Q: What does r²SCAN+D3(BJ) give for orthorhombic ordered Al0.75Ga0.25P0.5As0.5 [Amm2] (+1.6% axial strain in the [100] direction)?
A: The computed E_g is 1.57 eV.

Q: What does r2SCAN give for L10 IrV (remark: without LO-TO splitting)?
A: The highest phonon wavenumber at q = 0 (without LO–TO splitting) is 246 cm-1.

Q: What does LDA give for Co2Al2Si [P-3m1] (-1% uniaxial strain along [0001])?
A: The density of states within about 0.2 eV of the Fermi energy is 0.589 states/eV per atom, the strain-induced change in total energy is 1.176 meV/atom and the uniaxial stress (+ tensile, − compressive) is -2.961 GPa.

Task: estimate the PBEsol result for Mn3Sn [Pm-3m] (remark: not the ground state).
Answer: formation energy per atom 0.19 eV per atom